Compound, Symmetry, Case, Theory, Remark, "Shortest C–O separation, defect charge +6 [Å]", Magnitude of the C displacement from its lattice site for defect charge +6 [Å], "Shortest C–O separation, defect charge +4 [Å]", Magnitude of the C displacement from its lattice site for defect charge +4 [Å], "Shortest C–O separation, defect charge +1 [Å]", Magnitude of the C displacement from its lattice site for defect charge +1 [Å]
ceria (CeO₂), No. 225, C-for-O substitution, r²SCAN, this charge state isn't settled, 1.29, 1.37, 1.30, 0.90, 1.29, 0.48